Crystal & Case & Theory & Remark & log10 of the Eyring rate constant per bond (s⁻¹) at 80 °C and 1 M etchant \\
\hline
Ge–H bond cleavage in the germanium cluster model GeH(GeH$_3$)$_2$-H by H$_2$F$_3$⁻ in aqueous solution & 3 additional explicit water molecules, 1 M etchant, direct pathway without adduct formation & r2SCAN-D4/SMD//B3LYP-D4 & this method missed its lab check; the change with temperature is unreliable; ωB97M-V's barriers for Ge and SiGe are far above those from measured etch rates & -6.7 \\